Simulation summary

| Compound | Symmetry | Case | Functional | Remark | Result |
|---|---|---|---|---|---|
| rhombohedral Hg3(BO3)2 | R-3c | - | r2SCAN+rVV10 | - | energy of formation -1.45 eV/atom |
| rhombohedral Cs4CaCl6 | R-3c | - | hybrid DFT (HSE06) | - | theoretical least direct gap 6.36 eV |
| orthorhombic Ba4Cu2Si21 | Ama2 | - | DFT (r2SCAN) | - | net moment 0.00 μB/atom |
| monoclinic Na2SnSe3 | Cc | - | r2SCAN+rVV10 | - | energy of formation -0.90 eV/atom |
| SrPd2Bi2 | P21/m | (100) surface | r2SCAN+rVV10 | - | surface energy 0.76 J/m2 |
| TlInS2-III (0001) | - | - | r2SCAN+rVV10 | - | surface energy 0.34 J/m2 |
| RbVO3 | Pbcm | - | r2SCAN+rVV10 | - | shear modulus 16 GPa; Young's modulus 41 GPa |
| Cu8InGa7O16 | P1 | (111) surface | DFT (r2SCAN) | may be polar | surface energy 0.79 J/m2 |